Computed values

According to DFT (r2SCAN), an O atom (bonded to 2 In and 1 Zn; 3.36 Å from the defect) at an O vacancy (charge 0; the missing O was bonded to 2 In and 2 Zn; nearest metals In at 1.6 Å, Zn at 1.8 Å, In at 2.3 Å, Zn at 2.5 Å and Zn at 3.4 Å) in amorphous In-Ga-Zn oxide (In:Ga:Zn = 2:1:3) (remark: not checked against measurements; a learned potential made the glass; with the core hole its sign may differ) has an initial-state O 1s binding energy relative to the average for oxygen in the defect-free film of -0.45 eV and an initial-state O 1s core-level binding energy shift relative to the same atom in the defect-free structure of 0.09 eV. At the optB88-vdW//rev-vdW-DF2 level, Mo(CH2CHCH2)4 adsorbed on Mo(110) precovered with 9.1 O per nm² (1.75 nm² cell) (remark: the same calculation in rev-vdW-DF2 missed its lab check on clean surfaces) shows an adsorption energy E_ads (negative = bound) of -1.39 eV. At the DFT (r2SCAN) level, the metal with the most spin at an O vacancy holding one H (charge 0; with one electron trapped on metals) in non-crystalline In–Ga–Zn oxide with [In]:[Ga]:[Zn] = 2:1:1 (remark: not checked against measurements; a learned potential made the glass; this method's Ga and In couplings were 30 to 70% too small in two measured radicals; the isotropic part lacks core polarization; such forms are almost never the stable ones; some sites may ionize in a larger cell; some sites ionize in HSE06; some sites have a separate and much higher structure than the next lower charge's) shows a site-averaged isotropic hyperfine coupling constant of ⁶⁹Ga over 5 sites where that is Ga of 2054 MHz, a lowest ⁶⁹Ga Fermi-contact hyperfine coupling across 5 sites where that is Ga of 971 MHz, an A_iso(⁶⁹Ga), maximum over 5 sites where that is Ga of 2781 MHz and a 1σ of the isotropic ⁶⁹Ga HFC over 5 sites where that metal is Ga of 739 MHz. According to hybrid DFT (HSE06), an added Si atom (bonded to 4 Si at 2.19 to 2.27 Å; 0.4 Å into the 4H-SiC from the interface at the C face (000-1) of 4H-SiC) at Si on C's site (charge +1; spin moment 1 μB; 0.4 Å into the 4H-SiC from the interface at the C face (000-1) of 4H-SiC) in a stack of SiO2 on the polar faces of 4H-SiC (remark: one small model of the interface) has a q_Si (IAO, ground state) of -0.20 e. According to DFT (r2SCAN), zinc(II) sulfide (ZnS) [P63mc] (wurtzite-type, stretched along [0001] with transverse and shear stresses relaxed to zero) has a transverse strain along [2-1-10] at 1% tensile strain of -0.2 %, a transverse strain along [2-1-10] at 2.5% tensile strain of -0.6 %, a transverse strain along [2-1-10] at 5% tensile strain of -1.1 %, a transverse strain along [2-1-10] at 7.5% tensile strain of -1.5 %, a transverse strain along [2-1-10] at 10% tensile strain of -1.8 % and a transverse strain along [2-1-10] at 12.5% tensile strain of -1.9 %. According to r2SCAN+rVV10, one He atom in amorphous CaMgSi2O6 (at one cell's bottleneck, in a ring of 2 Ca, 1 Mg, 1 Si and 4 O atoms, centred 1.98 Å from the nearest atom of the undisturbed glass, closest contact He to Ca 2.15 Å, at the transition state) (remark: a learned potential made the glass) has a net Bader charge of the helium atom of -0.03 e, a largest single-atom displacement of the glass network of 0.20 Å and a strain energy stored in the glass of 0.12 eV. According to ωB97M-V/SMD//B3LYP-D4, the aqueous cleavage of the Si-O bond of Si(OSiH3)(OH)F-OSiH3 (a cluster model of SiO2) by water (helped by NH3) (3 further explicit waters, etchant at 1 mol/L, associative path) (remark: this method missed its lab check) has a ΔG‡ at 25 °C (maximum rise in G from the reactants or any prior minimum) of 48.1 kJ mol⁻¹, a log₁₀(k_TST/s⁻¹) per bond (25 °C, [etchant] = 1 M) of 4.4 and a log_10 of the second-order transition-state theory rate constant per bond in M⁻¹ s⁻¹ (25 °C, dilute limit) of 4.4. At the DD-PBE0 on HSE06 geometries level, P_Si–F_O in zirconium(IV) silicate (ZrSiO4) [I41/amd] (charge +1, spin 1/2, about Cs symmetry, nucleus: Si with 4 O at 1.63 to 1.65 Å, 2.72 Å from the atom with the most spin) (remark: this charge is never the stable one; the isotropic part lacks core polarization) shows a Si-29 contact hyperfine constant of 16.6 MHz and a b(²⁹Si) (A∥ = a + 2b) of -0.98 MHz. According to r2SCAN+rVV10, an Ag_i center in GeAsSe [Pnna] (remark: this charge state isn't settled) has a nearest-neighbour Ag–Se distance, charge state +1 of 2.56 Å and a nearest-neighbour Ag–Se distance, charge state -1 of 2.54 Å. According to binary-encounter-Bethe (BEB) theory on G0W0 levels//ωB97X-D3(BJ), gaseous TiHCl (name: chlorohydridotitanium) (remark: not checked against measurements) has a maximum total ionisation cross section by electron impact of 8.48 Å² and an electron energy at the ionization cross section maximum of 66 eV. At the r2SCAN+rVV10 level, polar o-Hf0.75Zr0.25O2 with 12.5% of the cations replaced by Sc and 3.12% of the O sites left vacant as compensation (cell and ions relaxed to zero stress, single Hf21Zr7Sc4O62 SQS cell, single-domain state, 1 along the long axis, 3 along P measured from the fluorite phase) shows a C33 at fixed internal atomic coordinates of 449 GPa. At the r2SCAN with semicore states level, an In atom (bonded to 6 O at 2.05 to 2.60 Å) in non-crystalline In–Ga–Zn oxide with [In]:[Ga]:[Zn] = 1:3:6 (quenched, defect-free, sample ID 5) (remark: such values missed their lab check, which had only other elements; a learned potential made the glass) shows a ¹¹⁵In NMR quadrupolar coupling parameter C_Q of -361 MHz. At the ωB97M(2) with measured sublimation enthalpies and rev-vdW-DF2's formation energy of the solid level, the reaction Cu(hfac)2(g) + 7/3 Al(C2H5)3(g) → CuAl2(s) + 1/3 Al(C2H5)2(hfac)(g) + CF2CCHCCF(g) + 19/3 C2H4(g) + 10/3 CO(g) + 7 HF(g) (hfac: hexafluoroacetylacetonate) (remark: the same calculation in ωB97M-V missed its lab check) shows an enthalpy of reaction at 298 K of 7.25 eV. According to optB88-vdW on rev-vdW-DF2 geometries, an ordered monolayer of the thiol C10H5F17S (R-SH → RS* + ½ H2, R = 1H,1H,2H,2H-perfluorodecyl) on bare CoSi2(111), ending in a Si-Co-Si trilayer (2.34 molecules/nm², 2 per cell) (remark: this kind of calculation missed its lab check; such changes were mostly too negative; noisy by about 0.05 eV) has a work function shift relative to the uncoated surface of -0.31 eV. At the harmonic transition-state theory on RPBE//rev-vdW-DF2 level, the elementary step H2* → 2 H* on the Si termination of tetragonal WSi2(112) at a precoverage of 9.6 H nm⁻² (surface cell area 1.24 nm²) shows a log10 of the forward rate constant in s⁻¹ at 200 °C of -5.8, a log10 of the forward rate constant in s⁻¹ at 300 °C of -3.2, a log10 of the forward rate constant in s⁻¹ at 400 °C of -1.4 and a log₁₀ of the reaction probability per gas-surface collision at 300 °C, without blocking by the layer of -15.2. According to DFT (r2SCAN), an O atom (bonded to 1 In and 3 Zn; 3.55 Å from the defect) at an O vacancy holding one H (charge -1; as H on metal; the missing O was bonded to 4 Zn; nearest metals Zn at 1.8 Å, Zn at 1.8 Å, Zn at 2.0 Å, Zn at 2.1 Å and Zn at 2.9 Å) in amorphous In-Zn oxide (In:Zn = 1:2) (remark: not checked against measurements; a learned potential made the glass; it may ionize in a larger cell; metals trap two of the electrons, and in HSE06 such forms are almost never as stable as charge +1; without the cell's charged background, about 0.2 eV higher per unit of positive charge; with the core hole its sign may differ) has an initial-state O 1s binding energy relative to the average for oxygen in the defect-free film of 0.14 eV and an initial-state O 1s core-level binding energy shift relative to the same atom in the defect-free structure of -0.07 eV. At the ωB97M-V//ωB97X-D3(BJ) level, the reactant complex (RC) for the insertion reaction Ti(CH3)Cl3 + SiCl2 → Ti(SiCl3)(CH3)Cl2 in the gas phase (singlet spin state) (remark: not checked against measurements) shows an enthalpy minus the summed enthalpies of the isolated reactants, all at 298 K of -28.5 kJ mol⁻¹. According to LAK on r2SCAN geometries, a Ga atom (bonded to 4 O at 1.78 to 1.92 Å) in amorphous Ga-Zn oxide (Ga:Zn = 1:1) (defect-free, quenched sample 6) (remark: such values missed their lab check; a learned potential made the glass) has a quadrupole interaction constant C_Q of the ⁷¹Ga nucleus of 28.0 MHz. At the r2SCAN+rVV10 level, the reaction Si2H6(g) → SiH3* + SiH3* (dissociative adsorption; SiH3 goes to the Ga atom and SiH3 to the N atom) at two bonded surface atoms (bare Ga and bare N) on GaN(10-10) surface without adsorbates (1.32 nm² surface cell) shows a change in the product's energy relative to the separated reactants on including ZPE of 0.07 eV. At the DD-PBE0 on HSE06 geometries level, V_O–Si_Hf in hafnium zirconate (HfZrO4) [Pc] (polar orthorhombic phase, Hf and Zr in alternate (001) planes, charge +1, spin 1/2, on the O site with 2 Hf and 2 Zr at a mean 2.19 Å, about C1 symmetry, nucleus: Zr with 6 O at 2.04 to 2.26 Å, 3.49 Å from the atom with the most spin) (remark: hardly checked against measurements for such a metal; this charge is never the stable one; much of the isotropic part may be the PAW potential's error; the isotropic part is numerically unsure by about 3 MHz; the orbital term is left out, and may be large; the isotropic part lacks core polarization) shows an isotropic ⁹¹Zr HFCC of -50.6 MHz. According to DFT (r2SCAN), an I_i center in trinickel aluminide (Ni3Al) [Pm-3m] (most stable site, I takes a site of Al and pushes that atom out, I next to 12 Ni, one Al atom moved from its own site to a site of Ni, host Ni displaced off the lattice sites) (remark: run without spin, though r2SCAN would give the crystal moments) has a nearest I–Ni separation of 2.30 Å, an off-centre distance of iodine from the closest ideal aluminum site (vacated) of 0.32 Å and an I displacement from the center of the nearest Ni vacancy of 2.8 Å. At the ωB97M-V//r2SCAN+rVV10 level, the reaction H* + H* → H2(g) (recombinative desorption) at two bonded surface atoms (Ga-H and N-H) on otherwise uncovered (110) surface of GaAs (1.35 nm² surface cell) (remark: r2SCAN+rVV10 missed its lab check on barriers) shows an E_act of 2.21 eV and a reverse barrier height with respect to the products in their adsorbed state of 1.03 eV. According to DFT (r2SCAN), Ge hopping between interstitial positions in zinc-blende gallium monophosphide (path: the lowest for long-range travel, charge 0) (remark: not checked against measurements) has a migration barrier Em of 0.91 eV. At the r2SCAN on HSE06 geometries level, Cu_i–Ba_Hf in monoclinic hafnium dioxide [P21/c] (charge 0, spin 1/2, about C1 symmetry, nucleus: Ba with 7 O at 2.35 to 2.62 Å, part of the defect, 3.13 Å from the atom with the most spin) (remark: the sign means little, as η is near 1) shows a Ba-137 NQCC of -86.7 MHz.